* Pd in place of one Ni atom 3.8 Å below the Ni-terminated δ-Ni2Si(100) surface, axes b < a < c: rev-vdW-DF2 perpendicular height of palladium measured from the outermost atoms of the clean surface -3.70 Å, off-site relaxation distance of palladium 0.07 Å, distance from the palladium atom to its nearest silicon neighbor 2.37 Å, distance from the palladium atom to its nearest nickel neighbor 2.63 Å, Bader charge on Pd -0.76 e, Δr_max (host atoms) 0.14 Å
* Al-terminated Al3Ti(110) surface with one Al atom at 4.0 Å depth replaced by Pd: rev-vdW-DF2 perpendicular height of palladium measured from the outermost atoms of the clean surface -3.88 Å, off-site relaxation distance of palladium 0.08 Å, distance from the palladium atom to its nearest aluminum neighbor 2.76 Å, distance from the palladium atom to its nearest titanium neighbor 2.78 Å, Bader charge on Pd -1.59 e, Δr_max (host atoms) 0.15 Å